DFT results

compound  system  functional  remark  result
otherwise H-covered Si(110)  band of the bend of SiH bonded to three Si (4 modes per cell) at the reacting site after the step Ga(CH3)3(g) → Ga(CH3)2* + CH3* (at two bonded surface atoms (bare Si and bare Si)), 1.3 nm² cell  rev-vdW-DF2  the product may have lower forms  intensity-weighted mean harmonic frequency 603 cm⁻¹
the gas-phase ligand exchange RuH2Cl2 + AlH3 → RuH3Cl + AlH2Cl  -  PBE0-D3(BJ)//ωB97X-D3(BJ)  not checked against measurements; a species has a lower, rearranged form; a species is a high-lying singlet, not what would really form  H(products) − H(reactants) at 298 K -36.7 kJ mol⁻¹